We ran DFT (r2SCAN) on Al2 Rh1 (space group #225) and found that its atomic volume is 16.5 Å^3/atom.